Compound  System  Method  Remark  Result
orthorhombic Hf0.5Zr0.5O2(100) film on an amorphous SiO2 substrate  Hf atom (bonded to 6 O at 1.93 to 2.52 Å; 2.4 Å from the defect's centre; 1.4 Å into the orthorhombic Hf0.5Zr0.5O2 from the interface) at an O vacancy (charge +2; 0.4 Å into the orthorhombic Hf0.5Zr0.5O2 from the interface) in a stack  PBEsol ΔSCF on HSE06 geometries  atoms' shifts narrowly missed their lab check; one small model of the interface; the alloy is an ordered stand-in; the frozen core made Hf's shifts 21% too large in test molecules; not converged with the cell's size  ΔEB(Hf 4f) relative to the same atom in the defect-free system 0.24 eV; initial-state part of the defect-induced Hf 4f BE shift (same atom, with vs. without the defect) 0.27 eV
bare TiN(100)  ordered monolayer of the carboxylic acid C8H8O2 (R-COOH → RCOO* + ½ H2, R = benzyl), 3.74 molecules per nm², 1 per cell  rev-vdW-DF2  not checked against measurements  energy of reaction per attached molecule starting from the unfunctionalised substrate and the gas (negative if downhill) -2.62 eV; areal reaction energy ΔE/A (uncoated surface and gas as reference, ΔE < 0 favorable) -9.8 eV/nm²; substrate work function before coating 3.20 eV
pristine Au(111)  ordered monolayer of the carboxylic acid C12H24O3 (R-COOH → RCOO* + ½ H2, R = 11-hydroxyundecyl)  BEEF-vdW on rev-vdW-DF2 geometries  this kind of calculation missed its lab check; without the herringbone reconstruction  most favourable monolayer density in terms of energy per molecule (of 3.92, 4.58 and 5.49) 4.58 molecules/nm²
an O vacancy near the interface of amorphous Al2O3 on ZnO(11-20)  5.3 Å into the amorphous Al2O3 from interface 1, at a site bonded to 3 Al  HSE06  one site in one model; one charge is only metastable; includes a wider rearrangement of the stack; not converged with the cell's size; a lower structure may be missing; this method missed its lab check  Et − Ev (+2/0), a-Al2O3 3.66 eV; (+2/0) charge transition level below the CBM of amorphous Al2O3 1.78 eV
α-cristobalite SiO2(101) with 4.9 single silanols per nm²  C atom (in C4H10InO3; bonded to 2 H, O and C) of the adsorbed product of the step O-InEt2* + O3 → O-InEt(OOOEt)* (earlier: InEt3 binds at O-H and loses Et as C2H6), coverage 0.61 per nm²  HSE06 ΔSCF on r²SCAN+rVV10 geometries  not checked against measurements; the product may have lower forms  core-level C 1s binding-energy shift (relative to C bonded to 3 H and C in gaseous InEt3) 1.71 eV
a-In-Ga-O (cation ratio In:Ga = 1:2)  O atom (bonded to 3 Ga; 3.36 Å from the defect) at interstitial H (charge -1; as a hydroxyl; nearest metals Ga at 2.4 Å, Ga at 2.5 Å, Ga at 2.7 Å, Ga at 2.8 Å and In at 3.2 Å)  HSE06 on r²SCAN geometries  such values missed their lab check; a learned potential made the glass; it may ionize in a larger cell; metals trap two of the electrons, and in HSE06 such forms are almost never as stable as charge +1  C_Q(¹⁷O) 5.03 MHz
initially bare α-MoO3(010), after replacing 1.5 O per nm² by S  1.29 nm² cell  r²SCAN+rVV10  the slab may be too thin  change in vacuum level on surface modification, aligned to the potential in the slab interior -0.35 eV
K on W's site in amorphous W50Si20N30  mean over sites  r2SCAN  a learned potential made the glass  QB(K) 0.64 e; Bader volume of K 13.7 Å³; atomic magnetic moment of K 0 μ_B; nearest-neighbor distance of K 2.39 Å
amorphous indium gallium oxide (In:Ga = 1:5 in atomic ratio) with interstitial oxygen  mean over sites  DD-PBE0  a learned potential made the glass; not checked against measurements; it may sooner change its charge at most sites; a lower hop is often missed  lowest single-hop barrier (charge 0, the O-O bond passes to another pair of O) 1.54 eV
the reaction RhCl(CO)2* → Rh(CO)2* + Cl* on Al/Rh-terminated RhAl(110) precovered with 3.0 CH3CH(CH2)CH3 per nm²  1.01 nm² cell  rev-vdW-DF2  this method missed its lab check on clean surfaces' barriers; the clean surface's value is doubtful  ΔΔE_TS (covered − clean, each vs. gas phase) 0.15 eV
Tb-substituted polar orthorhombic HfO2 with Tb on 6.25% of cation sites and 1.56% of the O sites vacant to compensate it  stress-free, one quasi-random Hf30Tb2O63 cell, uniform polarization reversal with the polar and spacer layers swapping roles  r²SCAN+rVV10  not checked against measurements  energy offset of the reversed-polarization state from the starting state, without dopant migration 17.7 meV per formula unit; Ps = ΔP/2 along the c axis 49.4 μC/cm²
wurtzite aluminum nitride  defect pair of a N interstitial and Zr replacing Al, charge -1, spin 1/2, about C1 symmetry, nucleus: N with 2 Al at 1.78 to 1.89 Å and 1 Zr at 2.04 Å, part of the defect and with the most spin  HSE06  this charge is never the stable one  smallest-magnitude principal value of the ¹⁴N hyperfine tensor 5.52 MHz; ¹⁴N principal hyperfine coupling constant (middle by magnitude) 5.60 MHz; largest-magnitude principal component of the nitrogen-14 hyperfine interaction 68.9 MHz; part of the ¹⁴N hyperfine constant a_iso due to core-electron spin polarization -21.4 MHz